DFT-PBE predicts that an isolated sheet of α-GeSe (3L) (remark: doubtful) has a hole mass (harmonic mean over directions) of 0.231 m_e.
DFT-r2SCAN predicts that γ-CuTi-type AgZr (001) (thickness t = 13.1 Å) has a work function of 4.0 eV.